Calculated properties

- ordered AlP0.5Sb0.5 (I-42d, No. 122): r2SCAN calculated minimum direct band gap 1.514 eV